Computed values

1. MnO6PbTe (No. 149): r²SCAN+U largest atomic magnetic moment 2.63 μ_B, saturation magnetisation μ_0M_s 0.00 T, FM stabilisation energy against the most favourable competing order -4 meV per magnetic atom
2. Ni(C2H3N)2Br2·4H2O (No. 14): r²SCAN+rVV10 (remark: the magnetic order is undecided) largest atomic magnetic moment 1.69 μ_B, saturation magnetisation μ_0M_s 0.08 T, FM stabilisation energy against the most favourable competing order 0.0 meV per magnetic atom
3. AgCdCe (No. 194): r2SCAN (remark: the magnetic order is undecided) largest atomic magnetic moment 1.13 μ_B, FM stabilisation energy against the most favourable competing order -3 meV per magnetic atom
4. Hg7Cd24NbTe32 (Cm): r²SCAN+rVV10 (remark: the magnetic order is undecided) largest atomic magnetic moment 1.76 μ_B, saturation magnetisation μ_0M_s 0.02 T, magnitude of the spin polarization at the Fermi level 75 %, FM stabilisation energy against the most favourable competing order -1 meV per magnetic atom
5. Cd7Cu16FeO32 (No. 82): r²SCAN+U (remark: the magnetic order is undecided) largest atomic magnetic moment 4.08 μ_B, saturation magnetisation μ_0M_s 0.08 T, magnitude of the spin polarization at the Fermi level 39 %, FM stabilisation energy against the most favourable competing order 2 meV per magnetic atom
6. inverse Heusler AlCoFe2: r2SCAN largest atomic magnetic moment 2.77 μ_B, saturation magnetisation μ_0M_s 1.54 T, magnitude of the spin polarization at the Fermi level 56 %, FM stabilisation energy against the most favourable competing order 102 meV per magnetic atom
7. Cu16Gd15O48V (No. 146): HSE06 (remark: the magnetic order is undecided) largest atomic magnetic moment 6.89 μ_B, saturation magnetisation μ_0M_s 0.07 T
8. CoRu3Ga (Cm): r2SCAN largest atomic magnetic moment 1.55 μ_B, saturation magnetisation μ_0M_s 0.10 T, magnitude of the spin polarization at the Fermi level 19 %, FM stabilisation energy against the most favourable competing order -12 meV per magnetic atom
9. Mg4MoO16Ti5 (No. 1): r2SCAN largest atomic magnetic moment 0.88 μ_B, saturation magnetisation μ_0M_s 0.00 T, FM stabilisation energy against the most favourable competing order -27 meV per magnetic atom
10. Al2Fe3 (No. 43): r2SCAN largest atomic magnetic moment 2.60 μ_B, saturation magnetisation μ_0M_s 1.34 T, magnitude of the spin polarization at the Fermi level 58 %, FM stabilisation energy against the most favourable competing order 70 meV per magnetic atom
11. Ba15Cu8SnO24 (C2): r²SCAN+U largest atomic magnetic moment 0.51 μ_B, saturation magnetisation μ_0M_s 0.00 T
12. Bi8Ir7O32Si (No. 1): r²SCANh (remark: the magnetic order is undecided) largest atomic magnetic moment 0.79 μ_B, saturation magnetisation μ_0M_s 0.08 T